Simulation summary

| Crystal | Space group | System | Functional | Remark | Result |
|---|---|---|---|---|---|
| TiC (titanium carbide) | Fm-3m | randomly distributed Ti vacancies, 12% of Ti sites, equivalent to 5.8 per 100 total lattice sites | GGA-PBEsol | many defects may have changed form on relaxing; some light atoms bonded to each other | Fermi-level DOS per atom 0.29 states/(eV atom) |
| TaN (tantalum nitride) | P-6m2 | free-standing wire, 0.43 nm across and running along [2-1-10],, 4-atom Ta2N2 repeat unit | RPBE on rescaled r²SCAN geometries | - | Fermi-level DOS per atom 0.458 states/(eV atom) |
| Ni2Si (dinickel silicide) | Pnma | randomly located oxygen interstitial defects (O_i), N_defects/N_sites = 12.0/100 | GGA-PBEsol | a cell changed shape, which a film might not allow; not fully relaxed | Fermi-level DOS per atom 0.39 states/(eV atom) |
| WSi2 | I4/mmm | antisite disorder, long-range order parameter 0.90, where 1 is ordered and 0 random | r²SCAN on PBEsol geometries | - | Fermi-level DOS per atom 0.20 states/(eV atom); E − E_perfect per atom 0.164 eV atom⁻¹ |
| RhAl (rhodium aluminide) | Pm-3m | freestanding (110) thin film (t = 1.05 nm), slab of 5 atomic layers, ordered Cl adlayer (8 atoms/nm²) on the top surface | RPBE on rescaled r²SCAN geometries | - | DOS(EF) normalised by the number of atoms in the conductor 0.325 states/(eV atom) |
| Ti (titanium) | P6_3/mmc | randomly located hydrogen interstitial defects (H_i), N_defects/N_sites = 12.0/100 | GGA-PBEsol | - | Fermi-level DOS per atom 1.2 states/(eV atom) |
| NiSi2 (nickel disilicide) | Fm-3m | chemical (antisite) disorder, LRO parameter 0.50, ordered = 1, random = 0 | r²SCAN on PBEsol geometries | a cell changed shape, which a film might not allow; not fully relaxed | Fermi-level DOS per atom 0.32 states/(eV atom); E − E_perfect per atom 0.234 eV atom⁻¹ |
| Pd2Si (palladium silicide) | P-62m | Pd randomly substituted for Si, 17% of Si sites, equivalent to 5.8 per 100 total lattice sites | LDA on PBEsol geometries | many defects may have changed form on relaxing | Fermi-level DOS per atom 0.39 states/(eV atom) |
| CuAl2 (copper dialuminide) | I4/mcm | freestanding (110) thin film (t = 1.84 nm), ordered nitrogen adsorption at 4.9 atoms/nm² on the upper face of a slab of 17 atomic planes, each side ending in Al initially 1.35 Å from the Al plane beneath | r2SCAN meta-GGA | - | DOS(EF) normalised by the number of atoms in the conductor 0.314 states/(eV atom) |
| Mo2N (dimolybdenum nitride) | I4_1/amd | Cl randomly substituted for N, 19% of N sites, equivalent to 6.2 per 100 total lattice sites | r²SCAN on PBEsol geometries | the perfect host distorts too; even the perfect host changes shape in PBEsol, so it may not keep this structure; a cell changed shape, which a film might not allow; not fully relaxed | Fermi-level DOS per atom 0.57 states/(eV atom) |
| Ir | Fm-3m | free-standing 0.77 nm thick (100) film, 4 atomic layers, with 6.7 Cl atoms/nm² adsorbed in an ordered layer on the top face | PBEsol on rescaled r²SCAN geometries | - | DOS(EF) normalised by the number of atoms in the conductor 1.37 states/(eV atom) |
| RuSi (ruthenium monosilicide) | Pm-3m | randomly distributed Ru vacancies, 24% of Ru sites, equivalent to 11.8 per 100 total lattice sites | r²SCAN on PBEsol geometries | - | Fermi-level DOS per atom 0.25 states/(eV atom) |
| Ta (tantalum) | Im-3m | randomly located nitrogen interstitial defects (N_i), N_defects/N_sites = 6.0/100 | LDA on PBEsol geometries | - | Fermi-level DOS per atom 1.0 states/(eV atom) |
| NiSi (nickel monosilicide) | Pnma | freestanding (001) thin film (t = 0.84 nm), 12 atomic layers thick, Si surface and Ni subsurface layers on each side, 0.59 Å apart before relaxation | PBEsol on rescaled r²SCAN geometries | a slightly lower magnetic state may exist | Fermi-level DOS per atom 0.548 states/(eV atom) |
| NbAs (niobium arsenide) | I4_1md | freestanding (001) thin film (t = 1.77 nm), non-symmetric slab, 12 layers of atoms, niobium-terminated upper face decorated with ordered nitrogen adatoms at an areal density of 8.3 nm⁻² | r2SCAN meta-GGA | - | DOS(EF) normalised by the number of atoms in the conductor 0.338 states/(eV atom) |
| Mo3Si | Pm-3n | free-standing 0.43 nm thick (100) film, 3 atomic layers, both faces Mo/Si-terminated | r2SCAN meta-GGA | magnetic here, unlike the bulk, perhaps spuriously | Fermi-level DOS per atom 0.651 states/(eV atom) |
| Al3Sc (scandium trialuminide) | Pm-3m | free-standing wire, 1.16 nm across and running along [110],, 36-atom Al27Sc9 repeat unit | RPBE on rescaled r²SCAN geometries | - | Fermi-level DOS per atom 0.698 states/(eV atom) |
| Al6Re | Cmcm | randomly distributed Re vacancies, 43% of Re sites, equivalent to 6.1 per 100 total lattice sites | GGA-PBEsol | the perfect host distorts too | Fermi-level DOS per atom 0.37 states/(eV atom) |
| PtSi (platinum silicide) | Pnma | free-standing wire, 0.76 nm across and running along [001],, 18-atom Pt9Si9 repeat unit | PBEsol on rescaled r²SCAN geometries | partly reconstructed from the ideal cut | smearing-broadened DOS(EF) for an in-gap Fermi level 0.125 states/(eV atom) |
| TaSi2 (tantalum disilicide) | P6_222 | randomly distributed Ta vacancies, 10% of Ta sites, equivalent to 3.2 per 100 total lattice sites | GGA-PBEsol | - | Fermi-level DOS per atom 0.27 states/(eV atom) |
| MoP | P-6m2 | free-standing 1.11 nm thick (0001) film, 7 atomic layers, both faces Mo-terminated, with 5.5 H atoms/nm² adsorbed in an ordered layer on the top face | RPBE on rescaled r²SCAN geometries | - | DOS(EF) normalised by the number of atoms in the conductor 0.918 states/(eV atom) |
| IrAl | Pm-3m | free-standing wire, 0.98 nm across and running along [110],, 24-atom Al12Ir12 repeat unit | PBEsol on rescaled r²SCAN geometries | - | Fermi-level DOS per atom 0.671 states/(eV atom) |
| RhSi | Pnma | antisite disorder, long-range order parameter 0.90, where 1 is ordered and 0 random | r²SCAN on PBEsol geometries | a cell changed shape, which a film might not allow | Fermi-level DOS per atom 0.32 states/(eV atom); E − E_perfect per atom 0.131 eV atom⁻¹ |
| PtAl | P2_13 | free-standing wire, 1.2 nm across and running along [100],, 38-atom Al19Pt19 repeat unit | PBEsol + non-self-consistent spin-orbit coupling on rescaled r²SCAN geometries | - | Fermi-level DOS per atom 0.386 states/(eV atom) |